Computed values

HfTa<sub>4</sub>Si<sub>3</sub> in I4/mcm, (101) surface plane, 11.3 Å thick film by r²SCAN → surface energy 2.1 J/m2